Calculated properties

Within TM, Ir6Al5Si (space group Cmmm) (remark: doubtful: it includes the strain energy of another functional's geometry) is found to have a heat of formation of -0.8 eV per atom.
Ti3Ir (space group Fm-3m) was studied in r2SCAN+D3(BJ)-ATM (remark: not the ground state), where its heat of formation equals -0.6 eV per atom.
Within SevenNet-l3i5+D3(BJ) (machine-learned potential), CaTi2O4-type MgAl2O4 is found to have a heat of formation of -3.0 eV per atom. In experiments on MgAl2O4 (Fd-3m), the formation enthalpy is -2310.4 kJ/mol (298 K).
Within GGA-PBEsol, CrNi7 (space group Fm-3m) is found to have a heat of formation of 0.0 eV per atom.
Within r²SCAN, FeTi2Si2 (space group P4/mbm) (remark: doubtful) is found to have a heat of formation of -0.7 eV per atom.
Ca2CuAgNiO2S2 (space group I-4m2) was studied in GGA-PBEsol, where its heat of formation equals -1.4 eV per atom.
Within r²SCAN, Pt2Ni3CoAl6 (space group Amm2) is found to have a heat of formation of -0.8 eV per atom.
Mg2Zn3O5 (space group Imm2) was studied in GGA-PBEsol, where its heat of formation equals -2.0 eV per atom.
Zr5O8 (space group R-3m) was studied in MACE-MPA-0 (machine-learned potential) (remark: doubtful: it relaxed to a cell whose proportions differ from the given one's by over 8%), where its heat of formation equals -3.0 eV per atom.
TiCu2Zn (space group P4/mmm) was studied in GGA-PBEsol, where its heat of formation equals -0.1 eV per atom.
Within MACE-MPA-0 (machine-learned potential), MgHg2ZnTe4 (space group I-4) is found to have a heat of formation of -0.4 eV per atom.
Within r²SCAN, BaCoBi2 (space group Cmcm) (spins ferromagnetic) is found to have a heat of formation of -0.4 eV per atom.
Ni3Fe (space group I4/mmm) was studied in PET-OMat-S (machine-learned potential), where its heat of formation equals -0.1 eV per atom.
Within HSE, FePtSe4 (space group P2_1/c) (remark: doubtful: it relaxed to a cell whose proportions differ from the given one's by over 8%) is found to have a heat of formation of -0.2 eV per atom.
Sr4ZnCd (space group P4/nmm) was studied in GGA-PBEsol, where its heat of formation equals -0.2 eV per atom.
Within TPSS, NbNiPt (space group Pma2) (remark: doubtful: it includes the strain energy of another functional's geometry) is found to have a heat of formation of -0.3 eV per atom.